DFT results

We ran r2SCAN+D4 on CaGa2SiPN3 (Cm) and found that its mean electron mass is 0.25 m_e.

When Al2GaInSb4 (Amm2) is calculated with r²SCAN, the mean electron mass is 0.07 m_e.

When LiAgB2O4 (I-4) is calculated with GGA-PBEsol, the mean electron mass is 0.55 m_e.

When Cd3Ba3SbAs2H3 (R3) is calculated with r²SCAN, the mean electron mass is 0.17 m_e.

When TiLuNO2 (I2_12_12_1) is calculated with r²SCAN, the mean electron mass is 0.77 m_e.

We ran LDA on ordered InBr0.6I0.4 (C2/m) and found that its mean electron mass is 0.19 m_e.

We ran SG4 on Sn3SeS5 (P3m1) and found that its mean electron mass is 0.41 m_e.

We ran r²SCAN on PdRb2S2 (Immm) and found that its mean electron mass is 0.83 m_e.

We ran r2SCAN+D3(BJ) on Al2Be2Si2P5N (P1) and found that its mean electron mass is 0.48 m_e.

When PtRb2 (Fm-3m) is calculated with TASK, the mean electron mass is 0.81 m_e.

When CuSrLiCl6 (P312) is calculated with HISS, the mean electron mass is 2.20 m_e.

We ran r2SCAN+rVV10 on PbIn2F4 (I4/mmm) and found that its mean electron mass is 0.29 m_e.